Calculated properties

DFT (r2SCAN) run on Hf6CI12 in R-3 finished: bulk modulus K = 10 GPa
DFT (r2SCAN) run on Ta5W4B2 in P4/mbm finished: bulk modulus K = 267 GPa
r²SCAN+U run on Li2NiO4Sn in P2/m finished: bulk modulus K = 118 GPa
DFT (r2SCAN) run on Cs2CuNbTe4 in Pca21 finished: bulk modulus K = 13 GPa
DFT (r2SCAN) run on B7BeP8 in F-43m finished: bulk modulus K = 156 GPa
DFT (r2SCAN) run on MoSi3Tc4 in C2/m finished: bulk modulus K = 275 GPa
DFT (r2SCAN) run on MgNd3O14PbSb3 in R-3m finished: bulk modulus K = 163 GPa
r²SCAN+rVV10 run on Ca2Cl2O2 in C2/m finished: bulk modulus K = 30 GPa
DFT (r2SCAN) run on KV4O10F in Cm finished: bulk modulus K = 37 GPa
r²SCAN+U run on Nb6V3O11 in Cm finished: bulk modulus K = 194 GPa
DFT (r2SCAN) run on CuBTe2 in I-42d finished: bulk modulus K = 76 GPa
DFT (r2SCAN) run on OPb3Sr in P4/nmm finished: bulk modulus K = 43 GPa
r²SCAN+rVV10 run on BeSeTeZn in R3m finished: bulk modulus K = 64 GPa
r²SCAN+D4 run on Ge2SiAs in R-3m finished: bulk modulus K = 43 GPa
DFT (r2SCAN) run on AlB8Mg2Zr in Pm finished: bulk modulus K = 186 GPa
r²SCAN+rVV10 run on AuGa in Pnma finished: bulk modulus K = 110 GPa